Computed values

compound; symmetry; case; functional; result
orthorhombic Ta3S2 (010) surface; Aem2; S termination above Ta; r²SCAN; out-of-plane displacement of outer sulfur atoms (positive away from the slab centre) 0.07 angstrom
monoclinic CoSc2Si2 (001) surface; C2/m; Sc termination above Si; r²SCAN; out-of-plane displacement of outer scandium atoms (positive away from the slab centre) -0.03 angstrom
hexagonal Y5Sb3 (10-10) surface; P6_3/mcm; Sb termination above Y; r²SCAN+rVV10; out-of-plane displacement of outer antimony atoms (positive away from the slab centre) 0.04 angstrom
Y6NiIn2; P-62m; (10-10) surface, ending in Y over In; r²SCAN; out-of-plane displacement of outer yttrium atoms (positive away from the slab centre) -0.20 angstrom
triclinic C5H10N7NaO2 (010) surface; P-1; H (out of CH) termination above CN, H, a half layer of N, C, CH, H, N, H, C, C (out of CH) and H; r²SCAN+rVV10; out-of-plane displacement of outer hydrogen atoms (positive away from the slab centre) 0.04 angstrom
monoclinic Sc6SiTe5 (131) surface; C2/m; Sc termination above Sc4SiTe5; r²SCAN; out-of-plane displacement of outer scandium atoms (positive away from the slab centre) -0.60 angstrom
CaIn2As2; R-3m; (10-14) surface, ending in In over As; r²SCAN+rVV10; out-of-plane displacement of outer indium atoms (positive away from the slab centre) -0.55 angstrom
Hg2BeTe3; Cmc21; (010) surface, ending in Te over Be; r²SCAN+rVV10; out-of-plane displacement of outer tellurium atoms (positive away from the slab centre) 0.11 angstrom
orthorhombic Sn2RuLa5 (010) surface; Pbam; La termination above Sn; r²SCAN; out-of-plane displacement of outer lanthanum atoms (positive away from the slab centre) -0.13 angstrom
alpha-calcium dihydride (101) surface; -; CaH termination above H; r²SCAN; "out-of-plane displacement of outer hydrogen atoms (positive away from the slab centre) 0.23 angstrom; out-of-plane displacement of outer calcium atoms (positive away from the slab centre) -0.25 angstrom"
CeMgGa; P-62m; (10-10) surface, ending in Ce over Ga; r²SCAN; out-of-plane displacement of outer cerium atoms (positive away from the slab centre) -0.13 angstrom
monoclinic Cu2UO10P2 (20-1) surface; C2/m; O termination above P, 2 O and O; r²SCAN; out-of-plane displacement of outer oxygen atoms (positive away from the slab centre) -0.59 angstrom
Hf2Hg; I4/mmm; (001) surface, ending in half a plane of Hg over Hf; r²SCAN; out-of-plane displacement of outer mercury atoms (positive away from the slab centre) -0.01 angstrom
BaZnAl; Cmcm; (010) surface, ending in Ba over Zn; r²SCAN+rVV10; out-of-plane displacement of outer barium atoms (positive away from the slab centre) -0.02 angstrom
monoclinic ordered ZnSnSb1.5P0.5 (100) surface; C2; a half layer of Sb termination above ZnSn; r²SCAN+rVV10; out-of-plane displacement of outer antimony atoms (positive away from the slab centre) 0.11 angstrom
tetragonal Cr3GeN (100) surface; P-42_1m; Cr termination above CrGeN; r²SCAN; out-of-plane displacement of outer chromium atoms (positive away from the slab centre) -0.21 angstrom
Pb9O4Br10; P4/n; (110) surface, ending in half a plane of PbBr over Br; r²SCAN+rVV10; "out-of-plane displacement of outer lead atoms (positive away from the slab centre) -0.49 angstrom; out-of-plane displacement of outer bromine atoms (positive away from the slab centre) 0.44 angstrom"
RbNaTiO3; C2/c; (101) surface, ending in O over RbNaTiO; r²SCAN; out-of-plane displacement of outer oxygen atoms (positive away from the slab centre) 0.19 angstrom
orthorhombic NiGdGe3 (131) surface; Cmmm; NiGe3 termination above 2 Gd; r²SCAN; out-of-plane displacement of outer nickel atoms (positive away from the slab centre) -0.40 angstrom
Ba2Cu2Cd2S5; C2/m; (10-1) surface, ending in Cd over S; r²SCAN; out-of-plane displacement of outer cadmium atoms (positive away from the slab centre) -0.50 angstrom
yavapaiite-type BaSnP2O8 (100) surface; -; O termination above O; r²SCAN; out-of-plane displacement of outer oxygen atoms (positive away from the slab centre) 0.10 angstrom
orthorhombic dithorium oxide phosphate (Th2O(PO4)2); Cmce; (001)-oriented surface, O termination above P; r²SCAN; out-of-plane displacement of outer oxygen atoms (positive away from the slab centre) -0.03 angstrom
trigonal GeAs4Se7 (10-12) surface; P-3m1; a half layer of GeSe termination above AsSe; r²SCAN+rVV10; "out-of-plane displacement of outer selenium atoms (positive away from the slab centre) -0.04 angstrom; out-of-plane displacement of outer germanium atoms (positive away from the slab centre) -0.07 angstrom"
BiF3; Pnma; (011) surface, ending in F over Bi; r²SCAN; out-of-plane displacement of outer fluorine atoms (positive away from the slab centre) 0.24 angstrom